Relaxed structures from a DFT study of Ru on Si's site at the Lomer edge dislocation in Si (Fd-3m)

They can include metastable forms and reference structures, such as a clean host or a free molecule. Learned potentials proposed many of the starting structures, and made any amorphous part.

The defect in the dipole's cell (RuSi559, charge -2), relaxed in r2SCAN:
560
Lattice="19.118 -19.3038 -1.9265 19.1181 19.3038 1.9234 0 0 15.3992" pbc="T T T"
Si 19.192 -17.245 -0.002
Si 21.21 -15.863 -0.003
Si 17.38 -15.841 -0.003
Si 15.892 -11.676 -0.002
Si 19.626 -11.734 -0.002
Si 23.467 -11.727 -0.003
Si 12.12 -11.56 -0.003
Si 25.448 -10.362 -0.003
Si 14.043 -10.294 -0.002
Si 17.781 -10.312 -0.002
Si 21.55 -10.338 -0.003
Si 8.274 -6.473 -0.001
Si 12.116 -6.471 -0.001
Si 15.831 -6.303 -0.001
Si 19.544 -6.176 -0.002
Si 23.407 -6.145 -0.003
Si 27.359 -6.023 -0.003
Si 31.28 -6.042 -0.003
Si 10.194 -5.238 -0.001
Si 6.491 -5.023 -0.001
Si 13.899 -5.021 -0.001
Si 17.584 -4.808 -0.002
Si 21.405 -4.78 -0.002
Si 25.3 -4.718 -0.003
Si 33.34 -4.74 -0.003
Si 29.336 -4.574 -0.003
Si 9.003 -1.243 -0.001
Si 11.385 -1.243 -0.001
Si 5.409 -0.764 -0.001
Si 14.978 -0.76 -0.001
Si 1.537 -0.706 -0.001
Si 18.852 -0.683 -0.001
Si 26.74 -0.703 -0.001
Si 35.898 -0.664 -0.004
Si 22.847 -0.476 -0.002
Si 31.952 -0.546 -0.003
Si 24.024 2.048 1.717
Si 18.844 -18.59 1.923
Si 17.573 -14.483 1.922
Si 21.391 -14.492 1.922
Si 19.526 -13.103 1.922
Si 23.392 -13.131 1.922
Si 15.82 -12.989 1.924
Si 10.193 -9.014 1.925
Si 14.049 -9.008 1.923
Si 17.787 -8.974 1.923
Si 21.555 -8.944 1.921
Si 25.45 -8.924 1.922
Si 29.312 -8.924 1.922
Si 8.261 -7.748 1.925
Si 12.123 -7.747 1.925
Si 15.893 -7.619 1.923
Si 23.472 -7.555 1.919
Si 19.631 -7.549 1.921
Si 27.38 -7.475 1.92
Si 10.195 -3.991 1.924
Si 6.584 -3.721 1.924
Si 13.809 -3.718 1.924
Si 17.402 -3.447 1.921
Si 21.252 -3.386 1.908
Si 25.189 -3.315 1.92
Si 33.47 -3.341 1.922
Si 8.506 -2.477 1.924
Si 11.884 -2.477 1.924
Si 4.987 -2.098 1.924
Si 15.407 -2.095 1.923
Si 19.209 -2.037 1.914
Si 23.1 -1.954 1.879
Si 35.572 -2.02 1.922
Si 27.149 -1.945 1.927
Si 31.575 -1.904 1.923
Si 7.935 1.898 1.923
Si 12.445 1.898 1.923
Si 3.933 2.025 1.924
Si 16.444 2.029 1.923
Si 20.296 2.081 1.913
Si 34.509 2.101 1.919
Si 27.584 2.446 1.887
Si 30.987 2.483 1.917
Si 10.19 3.112 1.924
Si 6.04 3.345 1.923
Si 14.338 3.345 1.923
Si 18.28 3.446 1.929
Si 22.11 3.484 1.923
Si 25.637 3.67 1.893
Si 32.911 3.724 1.924
Si 29.272 3.969 1.913
Si 8.255 7.488 1.923
Si 12.128 7.485 1.924
Si 16.034 7.571 1.924
Si 19.87 7.57 1.926
Si 23.609 7.618 1.921
Si 27.375 7.741 1.922
Si 10.194 8.929 1.924
Si 14.058 8.934 1.924
Si 17.951 8.962 1.926
Si 21.722 8.983 1.924
Si 25.452 9.006 1.924
Si 29.306 9.008 1.924
Si 23.681 12.993 1.923
Si 16.111 13.138 1.924
Si 19.976 13.109 1.923
Si 18.114 14.499 1.923
Si 21.929 14.487 1.923
Si 29.356 -3.147 1.954
Si 24.525 0.801 3.746
Si 19.193 -17.245 3.848
Si 21.211 -15.863 3.847
Si 17.382 -15.84 3.847
Si 15.892 -11.676 3.849
Si 19.626 -11.734 3.847
Si 23.467 -11.726 3.847
Si 12.118 -11.563 3.845
Si 25.447 -10.361 3.846
Si 14.042 -10.296 3.847
Si 17.781 -10.312 3.848
Si 21.55 -10.337 3.846
Si 8.274 -6.473 3.849
Si 12.116 -6.472 3.85
Si 15.831 -6.304 3.848
Si 19.546 -6.174 3.842
Si 23.403 -6.151 3.845
Si 27.356 -6.032 3.849
Si 10.194 -5.238 3.849
Si 6.491 -5.023 3.849
Si 13.899 -5.022 3.849
Si 17.583 -4.808 3.845
Si 21.408 -4.776 3.832
Si 25.296 -4.726 3.836
Si 33.339 -4.739 3.848
Si 9.004 -1.242 3.848
Si 11.386 -1.243 3.849
Si 5.409 -0.763 3.849
Si 14.982 -0.761 3.847
Si 1.536 -0.706 3.849
Si 18.86 -0.697 3.843
Si 22.738 -0.652 3.832
Si 35.897 -0.663 3.846
Si 26.656 -0.552 3.806
Si 31.952 -0.541 3.844
Si 7.544 0.546 3.849
Si 12.843 0.547 3.848
Si 3.601 0.67 3.849
Si 16.789 0.674 3.845
Si 20.667 0.727 3.833
Si 34.087 0.768 3.846
Si 28.102 1.244 3.83
Si 30.486 1.245 3.839
Si 10.191 4.575 3.849
Si 6.166 4.745 3.849
Si 14.215 4.742 3.849
Si 21.91 4.824 3.847
Si 25.592 4.99 3.82
Si 33.01 5.026 3.847
Si 29.297 5.224 3.835
Si 8.229 6.04 3.849
Si 12.154 6.037 3.849
Si 23.677 6.301 3.844
Si 27.371 6.452 3.838
Si 31.217 6.464 3.843
Si 21.722 10.32 3.848
Si 25.456 10.291 3.848
Si 19.879 11.742 3.849
Si 23.613 11.68 3.848
Si 22.118 15.845 3.848
Si 18.294 15.87 3.848
Si 20.31 17.252 3.848
Si 31.287 -6.054 3.86
Si 29.341 -4.601 3.861
Si 18.104 4.815 3.851
Si 16.106 6.172 3.851
Si 19.968 6.204 3.854
Si 14.059 10.367 3.85
Si 17.952 10.351 3.851
Si 16.037 11.737 3.85
Si 12.137 11.817 3.851
Si 24.104 2.083 5.735
Si 18.844 -18.59 5.773
Si 17.574 -14.482 5.772
Si 21.391 -14.491 5.772
Si 19.526 -13.102 5.772
Si 23.393 -13.131 5.772
Si 15.819 -12.99 5.773
Si 10.189 -9.021 5.774
Si 14.047 -9.011 5.773
Si 17.787 -8.972 5.771
Si 21.552 -8.945 5.772
Si 25.448 -8.926 5.772
Si 29.312 -8.925 5.774
Si 12.12 -7.751 5.773
Si 8.261 -7.75 5.774
Si 15.891 -7.62 5.772
Si 23.469 -7.556 5.77
Si 19.631 -7.546 5.768
Si 27.377 -7.478 5.772
Si 10.194 -3.991 5.774
Si 6.583 -3.72 5.774
Si 13.808 -3.719 5.773
Si 17.396 -3.452 5.771
Si 21.227 -3.42 5.768
Si 25.165 -3.334 5.766
Si 33.458 -3.337 5.771
Si 29.308 -3.112 5.767
Si 8.505 -2.476 5.773
Si 11.884 -2.477 5.774
Si 4.985 -2.098 5.774
Si 15.405 -2.095 5.772
Si 19.204 -2.043 5.769
Si 23.063 -1.998 5.762
Si 35.565 -2.017 5.771
Si 27.051 -1.878 5.754
Si 31.561 -1.892 5.77
Si 7.937 1.898 5.774
Si 12.45 1.897 5.773
Si 3.934 2.025 5.774
Si 16.455 2.024 5.772
Si 20.315 2.056 5.767
Si 34.513 2.102 5.77
Si 27.61 2.472 5.762
Si 30.99 2.475 5.767
Si 10.193 3.112 5.774
Si 6.041 3.345 5.773
Si 14.346 3.343 5.773
Si 18.296 3.439 5.772
Si 22.124 3.464 5.766
Si 25.688 3.718 5.765
Si 32.912 3.722 5.771
Si 29.299 3.988 5.768
Si 8.255 7.488 5.774
Si 12.129 7.485 5.774
Si 16.035 7.572 5.776
Si 19.873 7.567 5.777
Si 23.612 7.616 5.769
Si 27.371 7.731 5.765
Si 10.194 8.929 5.774
Si 14.058 8.934 5.776
Si 17.953 8.961 5.777
Si 21.724 8.981 5.772
Si 25.454 9.005 5.772
Si 29.302 9.003 5.77
Si 23.681 12.994 5.773
Si 16.111 13.14 5.775
Si 19.976 13.11 5.774
Si 18.113 14.499 5.774
Si 21.929 14.488 5.773
Si 19.193 -17.245 7.698
Si 21.211 -15.863 7.697
Si 17.382 -15.839 7.698
Si 15.893 -11.674 7.697
Si 19.626 -11.734 7.697
Si 23.466 -11.727 7.697
Si 12.118 -11.563 7.702
Si 25.446 -10.363 7.697
Si 14.042 -10.295 7.699
Si 17.782 -10.309 7.697
Si 21.549 -10.338 7.697
Si 8.273 -6.473 7.699
Si 12.115 -6.472 7.697
Si 15.829 -6.305 7.697
Si 19.537 -6.182 7.697
Si 23.399 -6.155 7.697
Si 27.349 -6.028 7.696
Si 31.273 -6.035 7.697
Si 10.194 -5.238 7.698
Si 6.49 -5.023 7.698
Si 13.898 -5.022 7.697
Si 17.581 -4.809 7.697
Si 21.399 -4.789 7.698
Si 25.289 -4.725 7.697
Si 33.334 -4.736 7.696
Si 29.313 -4.566 7.697
Si 9.004 -1.242 7.698
Si 11.387 -1.243 7.699
Si 5.409 -0.764 7.699
Si 14.982 -0.762 7.698
Si 1.536 -0.706 7.699
Si 18.857 -0.704 7.698
Si 22.73 -0.662 7.698
Si 35.897 -0.663 7.696
Si 26.659 -0.546 7.697
Si 31.951 -0.542 7.697
Si 7.544 0.546 7.699
Si 12.844 0.546 7.698
Si 3.601 0.67 7.699
Si 16.79 0.671 7.698
Si 20.665 0.719 7.698
Si 24.528 0.779 7.698
Si 34.087 0.769 7.696
Si 28.108 1.249 7.697
Si 30.492 1.248 7.697
Si 10.192 4.574 7.698
Si 6.167 4.744 7.698
Si 14.219 4.74 7.698
Si 18.115 4.806 7.698
Si 21.931 4.809 7.698
Si 25.6 5.011 7.698
Si 33.009 5.023 7.697
Si 29.303 5.23 7.697
Si 8.23 6.039 7.698
Si 12.157 6.035 7.698
Si 16.114 6.165 7.698
Si 19.98 6.195 7.698
Si 23.679 6.308 7.698
Si 27.381 6.464 7.697
Si 31.222 6.469 7.697
Si 21.725 10.317 7.698
Si 25.457 10.289 7.698
Si 14.061 10.364 7.704
Si 17.952 10.353 7.699
Si 16.036 11.738 7.699
Si 19.881 11.741 7.698
Si 23.614 11.679 7.698
Si 12.14 11.811 7.706
Si 22.116 15.846 7.698
Si 18.288 15.872 7.698
Si 20.306 17.253 7.697
Si 18.844 -18.591 9.623
Si 17.573 -14.483 9.623
Si 21.39 -14.492 9.622
Si 19.526 -13.103 9.623
Si 23.392 -13.131 9.622
Si 15.82 -12.988 9.622
Si 10.193 -9.014 9.623
Si 14.049 -9.008 9.623
Si 17.787 -8.973 9.624
Si 21.553 -8.945 9.622
Si 25.448 -8.926 9.621
Si 29.312 -8.925 9.619
Si 8.261 -7.749 9.623
Si 12.123 -7.747 9.622
Si 15.893 -7.618 9.623
Si 23.469 -7.556 9.624
Si 19.632 -7.546 9.626
Si 27.377 -7.478 9.621
Si 10.194 -3.992 9.623
Si 6.583 -3.721 9.623
Si 13.808 -3.72 9.623
Si 17.396 -3.452 9.624
Si 21.226 -3.421 9.627
Si 25.165 -3.334 9.628
Si 33.459 -3.338 9.622
Si 29.308 -3.112 9.626
Si 8.505 -2.477 9.623
Si 11.883 -2.478 9.624
Si 4.985 -2.098 9.624
Si 15.405 -2.096 9.624
Si 19.204 -2.043 9.628
Si 23.063 -1.999 9.634
Si 35.565 -2.018 9.621
Si 27.051 -1.878 9.64
Si 31.561 -1.893 9.623
Si 7.937 1.898 9.623
Si 12.45 1.896 9.624
Si 3.934 2.025 9.624
Si 16.455 2.024 9.624
Si 20.315 2.056 9.629
Si 34.513 2.102 9.622
Si 27.611 2.472 9.631
Si 30.99 2.475 9.627
Si 10.193 3.112 9.623
Si 6.041 3.345 9.623
Si 14.346 3.343 9.624
Si 18.296 3.439 9.625
Si 22.124 3.463 9.63
Si 25.688 3.718 9.631
Si 32.912 3.722 9.623
Si 29.299 3.988 9.626
Si 8.254 7.487 9.623
Si 12.13 7.482 9.623
Si 16.039 7.567 9.622
Si 19.874 7.567 9.619
Si 23.613 7.615 9.628
Si 27.372 7.731 9.629
Si 10.194 8.927 9.623
Si 14.063 8.926 9.622
Si 17.953 8.96 9.62
Si 21.725 8.981 9.623
Si 25.455 9.005 9.623
Si 29.302 9.003 9.624
Si 23.68 12.994 9.622
Si 16.107 13.141 9.623
Si 19.974 13.11 9.622
Si 18.111 14.5 9.622
Si 21.928 14.488 9.622
Si 24.105 2.083 9.661
Si 19.191 -17.246 11.548
Si 21.21 -15.864 11.547
Si 17.379 -15.841 11.548
Si 15.892 -11.676 11.548
Si 19.626 -11.734 11.547
Si 23.467 -11.726 11.547
Si 12.12 -11.56 11.549
Si 25.447 -10.362 11.547
Si 14.043 -10.294 11.548
Si 17.781 -10.312 11.548
Si 21.55 -10.337 11.548
Si 8.274 -6.473 11.549
Si 12.116 -6.471 11.548
Si 15.831 -6.304 11.549
Si 23.403 -6.152 11.549
Si 31.287 -6.054 11.533
Si 27.356 -6.033 11.544
Si 10.194 -5.238 11.548
Si 6.491 -5.023 11.548
Si 13.899 -5.021 11.549
Si 33.34 -4.741 11.545
Si 29.34 -4.601 11.533
Si 9.004 -1.243 11.548
Si 11.386 -1.243 11.549
Si 5.409 -0.764 11.549
Si 14.982 -0.761 11.549
Si 1.536 -0.707 11.549
Si 35.897 -0.663 11.546
Si 31.952 -0.541 11.549
Si 7.544 0.546 11.549
Si 12.843 0.547 11.549
Si 3.601 0.67 11.549
Si 34.087 0.768 11.546
Si 10.191 4.574 11.548
Si 6.166 4.744 11.548
Si 14.216 4.741 11.549
Si 18.106 4.812 11.547
Si 21.91 4.825 11.548
Si 33.011 5.027 11.546
Si 8.229 6.039 11.548
Si 12.155 6.036 11.548
Si 16.108 6.169 11.547
Si 19.968 6.205 11.541
Si 21.723 10.319 11.547
Si 25.456 10.291 11.547
Si 14.062 10.362 11.542
Si 17.953 10.35 11.545
Si 16.037 11.736 11.545
Si 19.879 11.742 11.547
Si 23.613 11.68 11.546
Si 12.141 11.81 11.54
Si 22.116 15.845 11.548
Si 18.289 15.871 11.548
Si 20.307 17.252 11.547
Si 19.546 -6.174 11.553
Si 17.584 -4.808 11.551
Si 21.408 -4.776 11.563
Si 25.296 -4.727 11.557
Si 18.86 -0.698 11.554
Si 22.738 -0.653 11.564
Si 26.657 -0.552 11.588
Si 16.789 0.673 11.551
Si 20.667 0.726 11.563
Si 28.103 1.244 11.562
Si 30.487 1.245 11.555
Si 25.594 4.989 11.576
Si 29.297 5.224 11.559
Si 23.678 6.3 11.552
Si 27.371 6.452 11.556
Si 31.217 6.464 11.551
Si 24.526 0.8 11.651
Si 29.354 -3.146 13.44
Si 18.844 -18.591 13.472
Si 17.573 -14.483 13.472
Si 21.39 -14.492 13.472
Si 19.526 -13.103 13.472
Si 23.392 -13.131 13.471
Si 15.819 -12.99 13.473
Si 10.191 -9.015 13.473
Si 14.049 -9.008 13.473
Si 17.787 -8.974 13.473
Si 21.555 -8.944 13.473
Si 25.45 -8.924 13.472
Si 29.312 -8.924 13.471
Si 8.26 -7.749 13.474
Si 12.123 -7.748 13.473
Si 15.892 -7.619 13.473
Si 23.472 -7.555 13.474
Si 19.631 -7.549 13.474
Si 27.38 -7.476 13.473
Si 10.195 -3.991 13.473
Si 6.584 -3.721 13.473
Si 13.809 -3.718 13.473
Si 17.402 -3.447 13.474
Si 21.253 -3.386 13.488
Si 25.189 -3.316 13.473
Si 33.47 -3.341 13.471
Si 8.506 -2.477 13.473
Si 11.884 -2.477 13.474
Si 4.986 -2.098 13.474
Si 15.407 -2.095 13.473
Si 19.21 -2.037 13.482
Si 23.101 -1.954 13.517
Si 35.572 -2.02 13.471
Si 27.146 -1.944 13.468
Si 31.575 -1.904 13.47
Si 7.935 1.898 13.473
Si 12.444 1.898 13.474
Si 3.933 2.025 13.474
Si 16.444 2.029 13.474
Si 20.298 2.079 13.484
Si 34.509 2.101 13.472
Si 27.584 2.444 13.507
Si 30.987 2.483 13.476
Si 10.19 3.111 13.473
Si 6.039 3.345 13.473
Si 14.338 3.344 13.475
Si 18.282 3.444 13.469
Si 22.11 3.485 13.471
Si 25.637 3.669 13.503
Si 32.911 3.724 13.469
Si 29.271 3.969 13.482
Si 8.255 7.488 13.473
Si 12.128 7.485 13.472
Si 16.035 7.571 13.473
Si 19.871 7.569 13.47
Si 23.609 7.618 13.474
Si 27.376 7.741 13.472
Si 10.193 8.93 13.472
Si 14.058 8.934 13.472
Si 17.951 8.962 13.47
Si 21.722 8.983 13.471
Si 25.452 9.006 13.472
Si 29.306 9.008 13.47
Si 23.681 12.993 13.472
Si 16.112 13.138 13.471
Si 19.976 13.109 13.472
Si 18.113 14.499 13.472
Si 21.929 14.487 13.472
Si 24.022 2.048 13.679
Si 7.544 0.546 15.398
Si 12.841 0.547 15.398
Si 3.601 0.67 15.399
Si 16.783 0.674 15.398
Si 20.665 0.731 15.399
Ru 24.725 0.712 15.397
Si 34.084 0.763 15.396
Si 28.102 1.162 15.397
Si 30.495 1.246 15.396
Si 10.19 4.574 15.398
Si 6.166 4.744 15.398
Si 14.213 4.744 15.398
Si 18.105 4.813 15.398
Si 21.9 4.831 15.398
Si 25.602 5.016 15.397
Si 33.01 5.024 15.396
Si 29.298 5.23 15.397
Si 8.229 6.039 15.398
Si 12.152 6.038 15.398
Si 16.107 6.169 15.398
Si 19.964 6.211 15.398
Si 23.672 6.304 15.397
Si 27.378 6.468 15.397
Si 31.219 6.465 15.396
Si 17.953 10.349 15.398
Si 21.723 10.319 15.397
Si 25.455 10.29 15.397
Si 14.059 10.368 15.397
Si 16.038 11.736 15.398
Si 19.879 11.741 15.397
Si 23.613 11.68 15.397
Si 12.136 11.817 15.396
Si 22.118 15.845 15.398
Si 18.294 15.87 15.398
Si 20.31 17.252 15.397
